First-principles data

## Al2W3Si4 [C2]
r2SCAN results
PDOS(EF) of tungsten 5d orbitals per eV per atom of W: 0.87
PDOS(EF) of aluminum 3p orbitals per eV per atom of Al: 0.098
PDOS(EF) of silicon 3p orbitals per eV per atom of Si: 0.082